Computed values

compound, space group, case, theory, remark, result
Co4Ga3Ge, No. 123, "(1 1 0) slab, 10.0-Å-thick slab", DFT-LDA, doubtful: it includes the strain energy of another functional's geometry, E_surf 1.71 J/m2
PbSnSSe, No. 11, "neutral vacant Sn site (Va_Sn), 32-atom simulation cell, with respect to the elemental phases", HSE06 hybrid DFT, doubtful: it includes the strain energy of another functional's geometry, formation enthalpy 1.52 eV